Computed values

r2SCAN+rVV10 predicts that a rutile-type GeO2(110) slab with 3.7 HBr per nm² adsorbed on its originally bare surface (1.07 nm² cell) (remark: sensitive to the slab's thickness) has a ⟨q_Bader⟩ before modification, surface Ge sites taking up 1 added Br of 2.53 e, a mean net atomic charge (Bader) after modification, surface Ge with 1 added Br neighbours of 2.41 e, a starting mean length of the surviving Ge–O back bonds at surface Ge to which 1 added Br will be bonded of 1.852 Å and a mean bond distance from surface Ge carrying 1 added Br to its back-bonded O neighbors, intact bonds, after modification of 1.907 Å.
r2SCAN+rVV10 gives Cl/CoSi2(111) (Si-Co-Si trilayer termination) at 12.8 Cl nm⁻², from the clean surface (1.10 nm² cell) (remark: a rebuilt layer, which a real surface needn't reach) a mean Bader charge of lifted surface Si bonded to 3 Cl from the added atoms, before modification of 0.41 e and a ⟨q_Bader⟩ after modification, lifted surface Si bonded to 3 added Cl of 2.22 e.
r2SCAN+rVV10 predicts that H-covered GaAs(110) at a coverage of 8.9 H atoms/nm², starting from the clean surface (1.35 nm² cell) has a ⟨q_Bader⟩ before modification, surface Ga sites taking up 1 added H of 0.68 e, a mean net atomic charge (Bader) after modification, surface Ga with 1 added H neighbours of 0.89 e, a starting mean length of the surviving Ga–As back bonds at surface Ga to which 1 added H will be bonded of 2.416 Å and a mean bond distance from surface Ga carrying 1 added H to its back-bonded As neighbors, intact bonds, after modification of 2.451 Å.
r2SCAN+rVV10 predicts that GaN(10-10) terminated by one OH per top Ga and one H per top N, loaded with 6.1 HF/nm² (0.99 nm² cell) (remark: a rebuilt layer, which a real surface needn't reach) has a mean Bader charge of lifted surface N bonded to 1 H from the added atoms, before modification of -1.51 e, a ⟨q_Bader⟩ after modification, lifted surface N bonded to 1 added H of -1.26 e, a mean interatomic distance r(N–Ga) in the unmodified structure for back bonds that remain intact when surface N binds 1 added H and is lifted of 1.951 Å and an average post-modification N–Ga bond distance over the unbroken backbonds of lifted surface N coordinated to 1 added H of 1.961 Å.